Simulation summary

compound  symmetry  system  method  remark  VBM depth below vacuum [eV]
(100)-oriented Pb$_{3}$O$_{4}$ surface  Pbam  6.8 Å thick film  HSE06  -  6.75
PbAt$_{2}$  R-3m  isolated sheet, 2L  r²SCAN+rVV10+SOC  -  5.22
(110)-oriented WAlO$_{4}$ surface  C2/m  14.5 Å thick film  r²SCAN+rVV10  -  5.62
(010)-oriented IrAsTe surface  Pca2$_{1}$  6.2 Å thick film  rev-vdW-DF2  -  5.28
(11-20)-oriented Ba$_{2}$Zn$_{2}$O$_{2}$SeTe surface  P3m1  4.2 Å thick film  r²SCAN+D3(BJ)-ATM  -  4.48
(100)-oriented Cs$_{3}$AgF$_{4}$ surface  Immm  10.1 Å thick film  HISS  -  4.87
(110)-oriented Al$_{2}$SiS surface  I-42d  11.7 Å thick film  HISS  -  5.71
(100)-oriented Rb$_{2}$PdSSe surface  Cmc2$_{1}$  7.4 Å thick film  r²SCAN+D3(BJ)-ATM  -  2.84
LiTlHgTe2  C2/m  (110) surface, 8.6 Å film  HISS  -  5.39
Tl2MnSnCl6  R-3  (11-20) surface, 14.8 Å film  BEEF-vdW  not the ground state  5.75
Cd3SSeTe  Imm2  (100) surface, 8.7 Å film  r2SCAN  -  5.67
MgMn$_{2}$Cl$_{6}$  C2/m  isolated sheet, 2L  HSE06  not the ground state  7.85
(11-20)-oriented Ba$_{2}$AuO$_{2}$I surface  R-3m  8.7 Å thick film  BEEF-vdW  -  4.14
(010)-oriented double perovskite MgLa$_{2}$PtO$_{6}$ surface  -  11.3 Å thick film  LDA  -  5.39
(010)-oriented Sc$_{2}$PtSn surface  P2$_{1}$/m  4.4 Å thick film  MGGAC  -  3.94
(010)-oriented NbVO$_{5}$ surface  P2$_{1}$/m  9.2 Å thick film  r2SCAN  -  6.85
MnS$_{2}$O$_{6}$F$_{2}$  P-3  isolated sheet, 3L  HSE06+D3(BJ)  -  7.92
(100)-oriented SrB$_{2}$C$_{2}$ surface  I4/mcm  10.8 Å thick film  r2SCAN  -  4.56
Ba5Sb4  Cmce  (001) surface, 9.0 Å film  r2SCAN  -  2.75
Sb6SeTe8  -  neutral Te vacancy (site 2 of 4) in a sheet, 30-atom cell  HSE12  -  5.24
Rb4SeTe  R-3m  (11-20) surface, 11.6 Å film  HSE06  -  3.86
(11-20)-oriented B$_{4}$PAs$_{2}$Sb surface  R3m  8.5 Å thick film  HSE06  -  5.43
(11-20)-oriented Pb$_{2}$CdTe$_{3}$ surface  P-3m1  11.1 Å thick film  r2SCAN  -  4.98
Hf$_{4}$ZrSe$_{8}$Te$_{2}$  Cm  isolated sheet, 1 monolayer  r²SCAN+D3(BJ)-ATM  -  5.19